With r²SCAN-D4//ωB97X-D3(BJ), we obtain for the gas-phase dissociative electron attachment e⁻ + Se(OH)2 → Se(OH) + OH⁻ (remark: not checked against measurements) a 0 K thermochemical threshold energy of 1.19 eV.
Calculations on the gas-phase dissociative electron attachment e⁻ + CoCl2(OMe2) → CoCl(OMe2)⁻ (as loosely held pieces) + Cl with r²SCAN-D4//ωB97X-D3(BJ) (remark: not checked against measurements) yield a 0 K thermochemical threshold energy of 3.35 eV.
Calculations on the gas-phase dissociative electron attachment e⁻ + Fe(OH) → Fe⁻ + OH with PBE0-D3(BJ)//ωB97X-D3(BJ) (remark: not checked against measurements; a ground state's spin is unsure) yield a 0 K thermochemical threshold energy of 3.27 eV.
With r²SCAN-D4//ωB97X-D3(BJ), we obtain for the gas-phase dissociative electron attachment e⁻ + SiH2(NHMe2) → SiH(NHMe2)⁻ (as loosely held pieces) + H (remark: not checked against measurements) a 0 K thermochemical threshold energy of 2.87 eV.
With ωB97M-V//ωB97X-D3(BJ), we obtain for the gas-phase dissociative ionization e⁻ + ZnMeBr → ZnMe⁺ + Br + 2 e⁻ (remark: not checked against measurements) a 0 K thermochemical threshold energy of 11.32 eV.
With B2GP-PLYP-D3(BJ)//ωB97X-D3(BJ), we obtain for the gas-phase dissociative electron attachment e⁻ + BMeI2 → BMeI + I⁻ (remark: not checked against measurements) a 0 K thermochemical threshold energy of 0.57 eV.
With r²SCAN-D4//ωB97X-D3(BJ), we obtain for the gas-phase dissociative ionization e⁻ + GeMe(OH) → Ge(OH) + CH3⁺ + 2 e⁻ (remark: not checked against measurements) a 0 K thermochemical threshold energy of 12.75 eV.
With r²SCAN-D4//ωB97X-D3(BJ), we obtain for dissociative ionization of gaseous NbO(OH) to NbO⁺ + OH + 2e⁻ by electron impact (remark: not checked against measurements) a 0 K thermochemical threshold energy of 12.11 eV.
Calculations on the gas-phase dissociative ionization e⁻ + SnMe2(NMe2) → SnMe(NMe2) + CH3⁺ + 2 e⁻ with B2GP-PLYP-D3(BJ)//ωB97X-D3(BJ) (remark: not checked against measurements) yield a 0 K thermochemical threshold energy of 10.88 eV.
With B2GP-PLYP-D3(BJ)//ωB97X-D3(BJ), we obtain for the gas-phase dissociative ionization e⁻ + RhI(CO)2 → Rh(CO)2 + I⁺ + 2 e⁻ (remark: not checked against measurements; includes a large, rough spin-orbit shift) a 0 K thermochemical threshold energy of 12.95 eV.
Calculations on the polar dissociation of an isolated BrF3 molecule to BrF2⁺ and F⁻ by electron impact with ωB97M-V//ωB97X-D3(BJ) (remark: not checked against measurements) yield a 0 K thermochemical threshold energy of 9.49 eV.
With PBE0-D3(BJ)//ωB97X-D3(BJ), we obtain for the MoF2Cl⁺ + Cl + 2e⁻ channel in electron ionization of gaseous MoF2Cl2 (remark: not checked against measurements) a 0 K thermochemical threshold energy of 12.60 eV.
Calculations on dissociative ionization of gaseous Rh(NH2)(OAc)2 by electron impact to give Rh(OAc)2 + NH2⁺ + 2 e⁻ with PBE0-D3(BJ)//ωB97X-D3(BJ) (remark: not checked against measurements) yield a 0 K thermochemical threshold energy of 12.91 eV.
With ωB97M-V//ωB97X-D3(BJ), we obtain for the GaCl⁻ + I dissociation channel of electron attachment to an isolated GaClI molecule (remark: not checked against measurements) a 0 K thermochemical threshold energy of 0.60 eV.
Calculations on the SnH3⁺ + I + 2e⁻ channel in electron ionization of gaseous SnH3I with CCSD(T)//ωB97X-D3(BJ) (remark: not checked against measurements) yield a 0 K thermochemical threshold energy of 10.34 eV.
With CCSD(T)//ωB97X-D3(BJ), we obtain for the gas-phase dissociative electron attachment e⁻ + PbF4 → PbF3⁻ + F (remark: not checked against measurements) a 0 K thermochemical threshold energy of -1.94 eV.